First-principles data

| compound | symmetry | case | functional | result |
|---|---|---|---|---|
| V5B4 | I4/mmm | - | DFT (r2SCAN) | enthalpy of formation -0.8 eV per atom |
| BiGeS4 | P1 | spin-paired calculation | r2SCAN+rVV10 | volumetric mass density 4.42 g/cc; atomisation energy per atom 3.40 eV per atom |
| TiCr2Ir3 | P4/mmm | - | DFT (r2SCAN) | volume 14 Å³/atom |
| ordered Ga0.2Al0.8N | Cmc2_1 | - | DFT (r2SCAN) | volume 11 Å³/atom |
| Sr2Cu2IrO5 | C2/m | - | DFT (r2SCAN) | volumetric mass density 7.39 g/cc; decomposition energy ΔEd (compound minus competing phases) 88 meV/atom; atomisation energy per atom 4.89 eV per atom; density of states at the Fermi energy 0.31 per eV per atom |
| MgSi5 | P2_1/m | - | DFT (r2SCAN) | enthalpy of formation 0.1 eV per atom |
| Ag2TeO2 | P21/m | - | r2SCAN+rVV10 | enthalpy of formation -0.5 eV per atom |
| RbInGeCl6 | P-1 | - | DFT (r2SCAN) | enthalpy of formation -1.4 eV per atom |
| Nb4Mn4Fe9Os3Ge4 | R3 | - | r2SCAN+rVV10 | volumetric mass density 9.82 g/cc; decomposition energy ΔEd (compound minus competing phases) 46 meV/atom; atomisation energy per atom 5.49 eV per atom; density of states at the Fermi energy 0.39 per eV per atom |
| CoNiGe | P6_3/mmc | (11-24) surface | DFT (r2SCAN) | electron work function 4.7 eV |
| BaRh2Ge2As4 | I4/mcm | - | DFT (r2SCAN) | magnetic moment per atom 0.0 Bohr magnetons per atom |
| PtSb2S4 | P2_1/m | - | r2SCAN+rVV10 | magnetic moment per atom 0.0 Bohr magnetons per atom |